Computed values

[r2SCAN] As2 Zn1 Zr6 (P-62m, #189): As quadrupolar coupling constant CQ (absolute value) = 14.3 MHz, frequency of the uppermost As NQR line = 7.17 MHz
[r2SCAN] Ru1 Sb1 Sc4 (P2_1/m, #11): Sb quadrupolar coupling constant CQ (absolute value) = 168 MHz, frequency of the uppermost Sb NQR line = 48.8 MHz
[r2SCAN] Cs2 F8 K1 Sn1 (P2/m, #10): K quadrupolar coupling constant CQ (absolute value) = 4.53 MHz, frequency of the uppermost K NQR line = 2.53 MHz, principal EFG component Vzz at the Sn site = 6.24 ×10²¹ V/m², Sn quadrupolar asymmetry parameter ηQ = 0.64
[r2SCAN+U+rVV10] Cs3RbMn2I8 (P-3m1): Mn quadrupolar coupling constant CQ (absolute value) = 22.7 MHz, frequency of the uppermost Mn NQR line = 6.80 MHz
[r2SCAN+rVV10] Ca4 N1 Sb2 (I4/mmm, #139): N quadrupolar coupling constant CQ (absolute value) = 0.671 MHz, frequency of the uppermost N NQR line = 0.503 MHz
[r2SCAN+rVV10] Ba2 K2 O3 (C2/m, #12): Ba quadrupolar coupling constant CQ (absolute value) = 136 MHz, frequency of the uppermost Ba NQR line = 68.3 MHz
[r2SCAN] CaCoSi3 (I4mm): Co quadrupolar coupling constant CQ (absolute value) = 12.4 MHz, frequency of the uppermost Co NQR line = 2.65 MHz
[r2SCAN+rVV10] K1 Rb1 S1 Si1 Te2 (C2/m, #12): K quadrupolar coupling constant CQ (absolute value) = 1.51 MHz, frequency of the uppermost K NQR line = 0.851 MHz, principal EFG component Vzz at the Si site = -2.40 ×10²¹ V/m², Si quadrupolar asymmetry parameter ηQ = 0.84, principal EFG component Vzz at the S site = -13.1 ×10²¹ V/m², S quadrupolar asymmetry parameter ηQ = 0.45
[r2SCAN] Ba1 Mg3 N4 Ti1 (Cm, #8): Ti quadrupolar coupling constant CQ (absolute value) = 27.4 MHz, frequency of the uppermost Ti NQR line = 5.81 MHz
[r2SCAN+rVV10] Y8SiTe3S3 (R-3m): S quadrupolar coupling constant CQ (absolute value) = 1.25 MHz, frequency of the uppermost S NQR line = 0.715 MHz
[r2SCAN+rVV10] Co1 Cs1 Ho1 Se3 (Cmcm, #63): Co quadrupolar coupling constant CQ (absolute value) = 13.4 MHz, frequency of the uppermost Co NQR line = 2.59 MHz
[r2SCAN] ZrPdIn5 (P4/mmm): Pd quadrupolar coupling constant CQ (absolute value) = 5.30 MHz, frequency of the uppermost Pd NQR line = 1.59 MHz
[r2SCAN] monoclinic GdNbO4: Nb quadrupolar coupling constant CQ (absolute value) = 78.8 MHz, frequency of the uppermost Nb NQR line = 13.0 MHz
[r2SCAN] Hf1 K2 O4 Zn1 (I-4, #82): Hf quadrupolar coupling constant CQ (absolute value) = 889 MHz, frequency of the uppermost Hf NQR line = 190 MHz, principal EFG component Vzz at the O site = 3.14 ×10²¹ V/m², O quadrupolar asymmetry parameter ηQ = 0.62, O quadrupolar coupling constant CQ (absolute value) = 1.94 MHz, frequency of the uppermost O NQR line = 0.547 MHz
[r2SCAN] Cu1 In3 La3 Pd2 (P-62m, #189): Pd quadrupolar coupling constant CQ (absolute value) = 244 MHz, frequency of the uppermost Pd NQR line = 73.2 MHz, principal EFG component Vzz at the Cu site = -0.45 ×10²¹ V/m², Cu quadrupolar asymmetry parameter ηQ = 0.00, Cu quadrupolar coupling constant CQ (absolute value) = 2.39 MHz, frequency of the uppermost Cu NQR line = 1.20 MHz
[r2SCAN] Ba1 Ge1 In2 Pd1 (I4mm, #107): Pd quadrupolar coupling constant CQ (absolute value) = 58.5 MHz, frequency of the uppermost Pd NQR line = 17.5 MHz, principal EFG component Vzz at the In site = 9.75 ×10²¹ V/m², In quadrupolar asymmetry parameter ηQ = 0.23, In quadrupolar coupling constant CQ (absolute value) = 182 MHz, frequency of the uppermost In NQR line = 30.2 MHz
[r2SCAN+rVV10] K3NaTh2Te6 (C2/m): Th quadrupolar coupling constant CQ (absolute value) = 575 MHz, frequency of the uppermost Th NQR line = 152 MHz
[r2SCAN] CuHg2InS4 (Pmn21): In quadrupolar coupling constant CQ (absolute value) = 37.4 MHz, frequency of the uppermost In NQR line = 6.17 MHz
[r2SCAN] Al1 Hf4 N2 (Cmcm, #63): N quadrupolar coupling constant CQ (absolute value) = 0.643 MHz, frequency of the uppermost N NQR line = 0.608 MHz
[r2SCAN+U] Cr1 Mg1 O12 P3 Ti1 (R3c, #161): Cr quadrupolar coupling constant CQ (absolute value) = 2.26 MHz, frequency of the uppermost Cr NQR line = 1.13 MHz, principal EFG component Vzz at the Ti site = 0.38 ×10²¹ V/m², Ti quadrupolar asymmetry parameter ηQ = 0.00, Ti quadrupolar coupling constant CQ (absolute value) = 2.29 MHz, frequency of the uppermost Ti NQR line = 0.492 MHz
[r2SCAN+rVV10] C10H11BrN3O3Re (P-1, #2): Br quadrupolar coupling constant CQ (absolute value) = 198 MHz, frequency of the uppermost Br NQR line = 100 MHz
[r2SCAN] Bi2 Ir1 Ti4 (I4/mcm, #140): Bi quadrupolar coupling constant CQ (absolute value) = 235 MHz, frequency of the uppermost Bi NQR line = 38.6 MHz
[r2SCAN] Al3 Mn1 S8 Zn2 (R-3m, #166): Mn quadrupolar coupling constant CQ (absolute value) = 0.534 MHz, frequency of the uppermost Mn NQR line = 0.160 MHz, principal EFG component Vzz at the Al site = 0.20 ×10²¹ V/m², Al quadrupolar asymmetry parameter ηQ = 0.50, Al quadrupolar coupling constant CQ (absolute value) = 0.707 MHz, frequency of the uppermost Al NQR line = 0.203 MHz
[r2SCAN] MgNiAl3 (P21/m): Ni quadrupolar coupling constant CQ (absolute value) = 5.12 MHz, frequency of the uppermost Ni NQR line = 2.73 MHz